VFe2Ni6 (space group C2/m) / DFT (r2SCAN) / zz component of the V electric-field-gradient tensor in its principal axis system -0.65 ×10²¹ V/m² / asymmetry parameter of the electric field gradient at V 0.86 / V quadrupolar coupling constant CQ (absolute value) 0.820 MHz / highest-frequency V NQR line 0.162 MHz / zz component of the Fe electric-field-gradient tensor in its principal axis system 0.24 ×10²¹ V/m² / asymmetry parameter of the electric field gradient at Fe 0.34